dissociation step O₂(a) → 2 O(a) over Rh(211) with a Cp ligand density of 1.7 nm⁻², slab area 1.78 × 10⁻¹⁴ cm² per cell by optB88-vdW//rev-vdW-DF2 (remark: the same calculation in rev-vdW-DF2 missed its lab check on clean surfaces' barriers; the search may have missed a lower arrangement of the layer) => reverse activation barrier from the separately adsorbed products 2.62 eV